First-principles data

According to r²SCAN+rVV10, CuAl₂(SeO₃)₄ (P2₁/c) has a computed layer band gap of 1.96 eV and a computed layer least direct gap of 1.99 eV.
At the HSE06 level, BiMnCl6 (C2) shows a computed layer band gap of 1.80 eV.
At the HSE06 level, NiTeO4 (P2/m) shows a computed layer band gap of 3.13 eV.
According to HSE06, C₃₂H₂₈CaO₁₄PbS₄ (C2/m) has a computed layer band gap of 3.93 eV.
According to r²SCAN+rVV10, C₉H₄CoN₂O₄ (P2₁/c) has a computed layer band gap of 1.88 eV and a computed layer least direct gap of 1.92 eV.
At the HSE06 level, CrSbS₄ (C2/m) shows a computed layer band gap of 1.19 eV.
According to r²SCAN+rVV10, Ta2PdSe5 (Cmcm) has a computed layer band gap of 0.00 eV.
According to r²SCAN+rVV10, Ca₂PbBr₆ (C2/m) has a computed layer band gap of 4.10 eV, a computed layer least direct gap of 4.18 eV and a computed layer band gap with spin-orbit coupling of 3.43 eV.
According to HSE06, BiSb₃Te₆ (R-3m) has a computed layer band gap of 1.17 eV.
At the r²SCAN+rVV10 level, As₂TeSe₂ (R3m) shows a computed layer band gap of 0.98 eV and a computed layer least direct gap of 1.04 eV.
According to HSE06, CaMnCl₆ (C2) has a computed layer band gap of 2.59 eV.
At the r²SCAN+rVV10 level, Li₂Sn(OH)₆·2H₂O (P2₁/c) shows a computed layer band gap of 4.93 eV, a computed layer least direct gap of 5.03 eV and a computed layer band gap with spin-orbit coupling of 4.93 eV.
According to r²SCAN+U+rVV10, MgV8O20 (Pm) has a computed layer band gap of 0.23 eV and a computed layer least direct gap within one spin of 0.54 eV.
At the HSE06 level, Bi₃TeBr₇ (P3m1) shows a computed layer band gap of 2.91 eV.
According to HSE06, scandium chloride (ScCl₃) (R-3) has a computed layer band gap of 5.41 eV.
At the r²SCAN+rVV10 level, MnFeSe₄ (P2/m) shows a computed layer band gap of 0.00 eV and a computed layer gap of one spin of 0.18 eV.